{"formula": "Ti6GaAl", "sg": "P-6m2", "xc": "r2SCAN meta-GGA", "bare conduction-electron plasma energy Ep [eV]": 1.60, "minimum unscreened plasma energy over polarizations [eV]": 1.41, "lowest plasmon energy ħω_pl [eV]": 16.22, "solar absorptance αs (opaque) [%]": 41, "visible light transmission (VLT) through a 10 nm film [%]": 20, "width of the hyperbolic region [eV]": 0.00}